First-principles data

compound & symmetry & case & method & remark & substitutional energy [eV] \\
\hline
iron trigallide (FeGa$_{3}$) & P4$_{2}$/mnm & Ru$_\text{Fe}$ defect, site fraction 1/8 & DFT-r2SCAN & - & -1.16 \\
Mg$_{2}$CdHgSe$_{4}$ & I$\bar{4}$2m & Bi$_\text{Se}$ defect, site fraction 1/16 & r2SCAN+D3(BJ)-ATM & doubtful: it includes the strain energy of another functional's geometry & 3.02 \\
δ′-dititanium nitride & I4$_{1}$/amd & Sb$_\text{Ti}$ defect, site fraction 1/20 & mBEEF & doubtful: it includes the strain energy of another functional's geometry & 4.21 \\
RbGeF$_{2}$Cl & P2$_{1}$/m & Br$_\text{Cl}$ defect, site fraction 1/6 & DFT-HSE06 & doubtful: it includes the strain energy of another functional's geometry & 0.37 \\